First-principles data

crystal	symmetry	case	functional	density of states within about 0.4 eV of the Fermi level [states/eV per atom]
NiAsS	Pca21	-	r2SCAN+rVV10	0.538
TaWGe	P31m	Hf substituting for Ta, 1 in 9	r2SCAN+SOC	0.421
CaMg2Pt	Pnma	Li substituting for Mg, 1 in 16	DFT (r2SCAN)	0.463
La<sub>2</sub>Cu<sub>2</sub>Ga intermetallic	P4/mbm	-	DFT-PBEsol	0.752
Ge6C	R3m	-	r2SCAN+rVV10	0.079
Sr2TiTaO6	Fm-3m	-	DFT (r2SCAN)	0.208
zirconium sulfide (Zr<sub>2</sub>S<sub>3</sub>)	C2/m	neutral S monovacancy (V<sub>S</sub>) (site 2 of 2), 30-atom cell	r2SCAN+D3(BJ)-ATM	0.374
Ti<sub>3</sub>C<sub>2</sub>O	C2/m	Sn at the Ti position (Sn<sub>Ti</sub>) (site 1 of 2), 1 in 18	DFT-PBEsol	0.341